{"compound": "CuAg3Sn2S4Se2", "space_group": "P1, #1", "method": "DFT-HSE06", "remark": "doubtful: it includes the strain energy of another functional's geometry", "energy of mixing from Ag2SnS2Se and Cu2SnS2Se in the Cmc21 structure [meV/atom]": 4.072}
{"compound": "Pt2Co5Al7", "space_group": "P2/m, #10", "method": "PBEsol+DMFT", "largest lasting moment of a d shell in the paramagnet [μB]": 0.390, "largest instantaneous moment of a d shell [μB]": 1.347, "mass enhancement of the quasiparticles": 1.646}
{"compound": "InGa3P2As2", "space_group": "P3m1, #156", "method": "DFT-PBEsol", "theoretical widest gap near the Fermi level [eV]": 0.516, "theoretical gap between filled and empty levels [eV]": 0.516}
{"compound": "Cr2Ga2Se3S3", "space_group": "Cm, #8", "method": "optB88-vdW", "net magnetic moment [μB per atom]": 0.60}